Simulation summary

Compound & Space group & System & measured & Functional & Remark & Result \\
\hline
wurtzite AlAs & P63mc & on the lattice of GaAs & unstrained AlAs (F-43m): longitudinal speed of sound 5.7 km/s (approximate, derived from GaAs/AlAs superlattice line frequencies with elastic model, along growth axis, Raman folded acoustic phonons); unstrained AlAs (sphalerite, F-43m): Debye temperature 417 K; unstrained AlAs (zincblende, F-43m): Poisson's ratio 0.26 & CHGNet 0.3.0 (machine-learned potential) & - & c$_{44}$ 18.89 GPa; VRH Poisson's ratio 0.395; speed of sound (longitudinal, polycrystalline) 4.607 km/s; transverse elastic wave velocity in the polycrystal 1.917 km/s; Debye temperature Θ$_D$ from the average sound velocity 223.9 K \\
NbScO$_4$ & Cmmm & +1.2% equibiaxial strain in (010) & - & PBE & - & hole effective mass (harmonic mean over directions) 2.159 m0; strain energy 5.548 meV atom⁻¹; avg. in-plane stress (+ = tension) 6.208 GPa \\
MnNiF4 & Cmmm & - & - & PET-OMat-S (machine-learned potential) & - & average volume per atom 12.6 Å³ per atom \\
MoN & P63/mmc & on the lattice of NbN & - & PET-MAD-S 1.6 (machine-learned potential) & - & c$_{44}$ 103.4 GPa \\
SC16 GaAs & - & -3% equibiaxial strain in (111) & - & GFN1-xTB (tight binding) & - & strain energy 15.01 meV atom⁻¹; avg. in-plane stress (+ = tension) -3.765 GPa \\
AlNO$_4$ & P3$_2$21 & - & - & SevenNet-l3i5 (machine-learned potential) & - & c$_{44}$ 46.52 GPa \\
GaScS$_3$ & P3m1 & at 1 GPa & - & PBE+D3(BJ) & without LO-TO splitting & highest-frequency Γ mode without LO–TO splitting 426 cm⁻¹ \\
HgMgH$_3$F & Amm2 & - & - & PBE+D3(BJ) & - & average volume per atom 11.9 Å³ per atom \\
NbVTaCN$_2$ & Amm2 & +1.5% equibiaxial strain in (010) & - & r2SCAN & - & density of states within about 0.4 eV of the Fermi energy 0.284 states/eV per atom; strain energy 8.407 meV atom⁻¹; avg. in-plane stress (+ = tension) 8.344 GPa \\
TlSe-type InTlS$_2$ & - & - & - & PET-OMAD-S (machine-learned potential) & without LO-TO splitting & highest-frequency Γ mode without LO–TO splitting 329 cm⁻¹ \\
Nb$_2$SnCGe$_2$ & I$\bar{4}$m2 & - & - & PET-OMAD-S (machine-learned potential) & - & Voigt–Reuss–Hill shear modulus 20.03 GPa; E$_{VRH}$ 54.99 GPa; c$_{11}$ 95.77 GPa; c$_{12}$ 46.29 GPa; c$_{13}$ 96.74 GPa; c$_{33}$ 156.4 GPa \\
ZnGeH$_6$ & Imma & - & - & PET-OMat-S (machine-learned potential) & - & compression modulus 27 GPa \\